First-principles data

amorphous HfO<sub>2</sub> with 6.7×10¹⁴ OH/cm², reaction Mo(cht)(CO)3 → Mo(cht)(CO)2* + CO (Mo(cht)(CO)3 = tricarbonyl(cycloheptatriene)molybdenum), 1.19 nm² periodic slab model by optB88-vdW//r²SCAN+rVV10 (remark: not checked against measurements; one patch of a glass that a learned potential made) -> reaction energy from the separated reactants to the adsorbed products -0.09 eV, ΔE<sub>rxn</sub> (separated reactants → separated products) 0.20 eV, by-product desorption energy 0.29 eV